diffusion of the interstitial C along the coincidence interface of Si-terminated CoSi2(111) with N-terminated WC-type TaN(0001), matched at 7:12 surface cells, rotated by 10.9°, TaN strained by -2.2% and -2.2% / DFT (r2SCAN) (remark: this method missed its lab check; an idealized interface; the defect's lowest form includes an antisite, and might come apart; some host atoms leave their sites in the lowest form; a lower structure may exist; the clean interface may be only metastable) / segregation energy of the defect from the CoSi2 lattice interior (negative = trapped at the boundary): -2.45 eV
diffusion of the pair of substitutional P and a vacancy on Si sites along the Σ11 (113)[1-10] symmetric tilt grain boundary in fluorite CoSi2 / DFT (r2SCAN) (remark: not checked against measurements) / segregation energy of the defect from the CoSi2 lattice interior (negative = trapped at the boundary): -1.55 eV